First-principles data

Al3B3N4P2 (space group P3m1) by PBE+D3(BJ) (remark: doubtful) => ΔEf -0.13 eV/atom